Compound, Space group, Case, Theory, Remark, Result
MoSeTe, No. 164, "2D slab, 1 monolayer", revTPSS, doubtful: it includes the strain energy of another functional's geometry, formation energy from the elements -0.5 eV per atom
In4TeSeS2, No. 8, "2D slab, 1 monolayer", r²SCAN+D3(BJ), -, mean NN distance 2.583 angstrom; thickness d from the bottommost to the topmost atom 5.610 angstrom; cell length a 4.021 angstrom; b 6.915 angstrom
AuCuAl2(100) surface, No. 11, film 18.6 angstroms in thickness, LDA, -, density of electronic states g(E) within roughly 0.2 eV on either side of the Fermi level 0.252 states/eV per atom
In4Ga2P3As3, No. 8, -, r²SCAN, -, computed band gap E_g 0.6 eV
SnGe2Se3(11-20) surface, No. 156, film 8.0 angstroms in thickness, rSCAN, -, electron affinity 4.1 eV
Sn2S3Se, No. 156, "P incorporated on the S sublattice (site 3 of 3), substitution level 1/12", r²SCANh, -, computed HOMO-LUMO energy gap ΔE_HL 0.263 eV
half-Heusler TiNiSn(110) surface, No. 216, film 4.1 angstroms in thickness, GGA-PBE, doubtful: it includes the strain energy of another functional's geometry, surface energy σ 1.6 J/m²
Fe5CoNi2(010) surface, No. 35, film 3.8 angstroms in thickness, GGA-PBEsol, -, surface energy σ 2.6 J/m²